Simulation summary

When the initial uptake of GeH4 with no inhibitor on bare Si0.5Ge0.5(100), with buckled dimers (p(2×2)) versus amorphous SiO2 with 4.1 OH per nm² (precursor at 10 Pa) is calculated with transition-state theory on r2SCAN+rVV10 (no better than guessing on published processes) (remark: this method missed its lab check on sticking probabilities; first steps on ideal surfaces, not a film's selectivity; one patch of a glass that a learned potential made; the limits are for a further step that takes 1 s or no time; the reference surface relaxed to a lower form; the slab has a lower form; this approach missed its lab check on selectivity; uptake on bare SiGe may be too low), the lower limit of log10 of the uptake rate on bare SiGe over that on SiO2 (500 °C) is 8.6, the lower limit of log10 of the uptake rate on bare SiGe over that on SiO2 (600 °C) is 6.2, the upper limit of log10 of the uptake rate on bare SiGe over that on SiO2 (500 °C) is 9.9 and the upper limit of log10 of the uptake rate on bare SiGe over that on SiO2 (600 °C) is 8.8.